First-principles data

TM gives a neutral Hg vacancy (V_{Hg}) in Cd2HgO3 in Cm, No. 8 (30-atom host supercell) (remark: doubtful: the moment doesn't fit the electron count, so bands are partly filled on this k-mesh) a net spin moment of the cell of 1.807 μB and a largest spin moment on one atom of 0.205 μB.
DFT-r2SCAN predicts that Gd substituting for V in scheelite-type LuVO4 in I41/a (1 in 4) has a net spin moment of the cell of 5 μB and a largest spin moment on one atom of 6.763 μB.
TASK gives Br substituting for O (Br_{O}) (next to 1 Ge) in Bi2Ge3O9 in P63/m, No. 176 (1 out of 18) a net spin moment of the cell of 0.994 μB and a largest spin moment on one atom of 0.386 μB.
DFT-PBEsol gives Co substituting for Cu (Co_{Cu}) in AuCu in P-3m1, No. 164 (1 out of 18) (remark: doubtful) a net spin moment of the cell of 1.181 μB.
TPSS predicts that Cl substituting for O (Cl_{O}) (site 3 of 3) in Y2ZrO5 in C2/c, No. 15 (1 out of 20) has a net spin moment of the cell of 1 μB and a largest spin moment on one atom of 0.277 μB.
WC gives Fe substituting for Al (Fe_{Al}) (6-fold site) in sillimanite (Al2SiO5) in Pnma, No. 62 (1 out of 8) a net spin moment of the cell of 5 μB and a largest spin moment on one atom of 4.083 μB.
PBEsol+SOC gives a neutral Al vacancy (V_{Al}) in YSc2AlN4 in R-3m, No. 166 (32-atom host supercell) (remark: doubtful: the moment doesn't fit the electron count, so bands are partly filled on this k-mesh) a net spin moment of the cell of 1.623 μB, a largest spin moment on one atom of 0.173 μB and a largest orbital moment on one atom, in size of 0.001 μB.
DFT-PBEsol predicts that Ga substituting for Si (Ga_{Si}) in SiO2 in R-3, No. 148 (8.33% Ga-doped) (remark: doubtful: the cell isn't fully relaxed) has a net spin moment of the cell of 1 μB and a largest spin moment on one atom of 0.153 μB.
r²SCAN+rVV10 predicts that Pb substituting for Cr in CrAsO4 in Pnma (1 in 8) has a net spin moment of the cell of 20 μB and a largest spin moment on one atom of 2.568 μB.
vdW-DF-cx predicts that a neutral Li-on-Zr antisite defect (Li_{Zr}) in Rb2Li2ZrTe4 in C2, No. 5 (36-atom host supercell) (remark: doubtful: the moment doesn't fit the electron count, so bands are partly filled on this k-mesh) has a net spin moment of the cell of 0.750 μB and a largest spin moment on one atom of 0.192 μB.
DFT-PBEsol predicts that Ir substituting for Co in CoPt7 in Fm-3m (1 in 4) (remark: doubtful) has a net spin moment of the cell of 11.14 μB.
r²SCAN+rVV10 gives Os substituting for Fe in SrRuFeO6 in P312 (1 in 6) a net spin moment of the cell of 32 μB and a largest spin moment on one atom of 2.437 μB.